- baddeleyite-type hafnium(IV) oxide, (F(O) + Zr(Hf)) complex, charge 0, spin 1/2, on the O site with 3 Hf at a mean 2.08 Å, about C1 symmetry, nucleus: F with 2 Hf at 2.10 to 2.25 Å and 1 Zr at 2.22 Å, part of the defect, 2.22 Å from the atom with the most spin: r2SCAN on HSE06 geometries (remark: in a test radical the isotropic part was over 25% off the all-electron value) ¹⁹F isotropic hyperfine interaction A_iso 36.9 MHz, anisotropic ¹⁹F hyperfine constant b (A∥ = a + 2b) 24.6 MHz
- 4H-carborundum, (Al(Si) + Fᵢ) complex, 4H polytype, charge -1, spin 1/2, on the hexagonal site of Si, about C1 symmetry, nucleus: F with 1 Al at 1.77 Å and 1 Si at 1.83 Å, part of the defect, 2.21 Å from the atom with the most spin: r2SCAN on HSE06 geometries (remark: this charge is never the stable one; in a test radical the isotropic part was over 25% off the all-electron value) ¹⁹F isotropic hyperfine interaction A_iso 205 MHz, anisotropic ¹⁹F hyperfine constant b (A∥ = a + 2b) 127 MHz